DFT results

MgLa2RhO6 (P21/c), (010) surface, 8.4 Å film | r2SCAN meta-GGA | net magnetization: 0.10 Bohr magnetons per atom
Pt4Ni5 (100) surface (#139), film 11.7 angstroms in thickness | DFT (PBEsol) | net magnetization: 0.53 Bohr magnetons per atom
BaMnP2S8 (P-3), (10-10) surface, 10.0 Å film | DFT (PBEsol) | net magnetization: 0.25 Bohr magnetons per atom
ScNbCo2 (P4/mmm), (110) surface, 6.4 Å film | PBEsol+SOC | net magnetization: 0.08 Bohr magnetons per atom
CsVSSe2 (010) surface (#2), film 13.1 angstroms in thickness | HSE12 | net magnetization: 0.30 Bohr magnetons per atom
NaMoF6 (#225) | SOGGA | net magnetization: 0.12 Bohr magnetons per atom
Ni8Sb (I4/mmm), (101) surface, 12.9 Å film | HSE12s | net magnetization: 0.80 Bohr magnetons per atom
Mn2Ga5 (100) surface (#127), film 8.7 angstroms in thickness | HSE06 hybrid DFT | net magnetization: 1.03 Bohr magnetons per atom
FeCo3Ni8 (10-10) surface (#162), film 3.7 angstroms in thickness | PBEsol+SOC | net magnetization: 1.19 Bohr magnetons per atom
Ni2VP3 (010) surface (#26), film 8.6 angstroms in thickness | r2SCAN meta-GGA | net magnetization: 0.27 Bohr magnetons per atom
Pt4Ni3Ga (100) surface (#139), film 3.8 angstroms in thickness | HSE12s (remark: doubtful: the cells may be in different spin or electronic states, so their differences needn't come from the stated change) | net magnetization: 0.64 Bohr magnetons per atom
MnSnSb2O8 (Cmmm), (010) surface, 6.8 Å film | r2SCAN meta-GGA (remark: not the ground state) | net magnetization: 0.41 Bohr magnetons per atom
EuCdPb (11-20) surface (#186), film 7.5 angstroms in thickness | HSE06 hybrid DFT | net magnetization: 2.35 Bohr magnetons per atom
Co2PdNi2 (10-11) surface (#166), film 8.8 angstroms in thickness | TM | net magnetization: 1.07 Bohr magnetons per atom
RuI3 (P-31m) | rVV10 | net magnetization: 0.20 Bohr magnetons per atom
MnCoSn4, (100)-oriented film, ~10 Å thick, outermost Sn replaced by Al | DFT (PBEsol) | net magnetization: 0.52 Bohr magnetons per atom
Fe3CoNi6 (P21/m), (010) surface, 6.0 Å film | HSE06 hybrid DFT | net magnetization: 1.63 Bohr magnetons per atom
CaMn2NP, (100)-oriented film, slab thickness of about 7 Å, indexed in the ordered cell, Mn atoms nearest the surface replaced with Ni | DFT (PBEsol) | net magnetization: 0.18 Bohr magnetons per atom
La2RuFeSi4 (Amm2), (010) surface, 6.3 Å film | HSE06 hybrid DFT | net magnetization: 0.27 Bohr magnetons per atom
V4Fe4Ir5 (I4/m), (100) surface, 9.4 Å film | DFT (PBEsol) (remark: doubtful) | net magnetization: 0.41 Bohr magnetons per atom
UCoP2 (P4/nmm), (100) surface, 3.6 Å film | PBEsol+SOC | net magnetization: 0.35 Bohr magnetons per atom
HfZr3VN5 (110) surface (#107), film 6.7 angstroms in thickness | r2SCAN meta-GGA (remark: not the ground state) | net magnetization: 0.16 Bohr magnetons per atom
Hf2Co4Ga3 (001) surface (#12), film 7.8 angstroms in thickness | r2SCAN meta-GGA (remark: doubtful: the cells may be in different spin or electronic states, so their differences needn't come from the stated change) | net magnetization: 0.11 Bohr magnetons per atom
RhCo2Ni (100) surface (#139), film 7.1 angstroms in thickness | vdW-DF2 | net magnetization: 1.28 Bohr magnetons per atom